According to r2SCAN molecular dynamics, the recoil ejection of HfCl from the surface of chlorinated m-HfO2(-111) with 2.3 singly coordinated and 6.9 bridging Cl per nm² (22.82 eV recoil of HfCl as a whole along the outward surface normal, 5 Hf-O and 1 Hf-Cl bonds to the surface, Hf 2.30 Å below the highest atom, 1.31 nm² cell, 0 K, single trajectory, departing fragment = kicked atoms plus any ligands still attached, minus any atoms that broke away) has a magnetization inside the outgoing fragment's atomic spheres at 13.02 fs of 0.00 Bohr magnetons, a magnetization inside the outgoing fragment's atomic spheres at 23.43 fs of 0.00 Bohr magnetons, a magnetization inside the outgoing fragment's atomic spheres at 36.77 fs of 0.00 Bohr magnetons, a magnetization inside the outgoing fragment's atomic spheres at 51.66 fs of 0.00 Bohr magnetons, a magnetization inside the outgoing fragment's atomic spheres at 67.17 fs of 0.00 Bohr magnetons and a magnetization inside the outgoing fragment's atomic spheres at 85.72 fs of 0.00 Bohr magnetons.